First-principles data

Compound; System; Theory; Hydrogen-bond number NHB (donor: outer waters, acceptor: solute)
[MoO2(C4H3O6)(OH)(H2O)]²⁻(aq); "octahedral, singlet, ligand bound by 1 alcohol O and 1 carboxyl O, protonated at alcohol O; ligand, in any protonation state: L-tartrate"; B3LYP-D4/C-PCM with 12 explicit outer waters; 9
[TaO(C2H4NO2)(OH)2(H2O)] in aqueous solution; "octahedral, singlet, ligand bound by 1 amine N and 1 carboxyl O; ligand, in any protonation state: glycinate"; B3LYP-D4/C-PCM with 12 explicit outer waters; 5